An O atom (of a hydroxyl; neighbours Ga at 1.95 Å (which has 5 O), In at 2.18 Å (6 O), In at 2.51 Å (5 O); H at 0.982 Å; 0.98 Å from the defect) at interstitial H (charge -1; as a hydroxyl; nearest metals Ga at 2.5 Å, In at 2.6 Å, In at 2.7 Å, In at 3.0 Å and In at 3.2 Å) in amorphous phase of In-Ga-Zn-O with 2:3:1 cation stoichiometry was studied in LAK on r2SCAN geometries (remark: such values missed their lab check; a learned potential made the glass; it may ionize in a larger cell; metals trap two of the electrons, and in HSE06 such forms are almost never as stable as charge +1; the sign means little, as η is near 1), where its ¹⁷O QCC (C_Q) equals -5.99 MHz and its EFG asymmetry parameter η equals 0.96.

An O atom (bonded to 3 In and 1 Ga; 3.18 Å from the defect) at an O vacancy (charge 0; the missing O was bonded to 1 In, 1 Ga and 2 Zn; nearest metals In at 1.7 Å, Zn at 1.9 Å, Zn at 2.2 Å, Ga at 2.6 Å and In at 3.6 Å) in amorphous phase of In-Ga-Zn-O with 3:2:1 cation stoichiometry was studied in LAK on r2SCAN geometries (remark: such values missed their lab check; a learned potential made the glass; includes a lasting rearrangement of the glass), where its ¹⁷O QCC (C_Q) equals 2.89 MHz.